First-principles data

crystal; symmetry; theory; E_form [eV per atom]
Y4Ag3Zn; Pmm2, no. 25; DFT-r2SCAN; -0.30
Na3NiOs2O9; P-3m1, no. 164; r2SCAN+U; -1.45